First-principles data

an O vacancy with added F near the interface of amorphous SiO2 on amorphous InGaZnO4 (model 2), 0.5 Å into the amorphous InGaZnO4 from interface 1 by r2SCAN (remark: one site in one model; shallow levels aren't counted) → thermodynamically stable charge state for all Fermi levels in the gap of amorphous InGaZnO4 1 e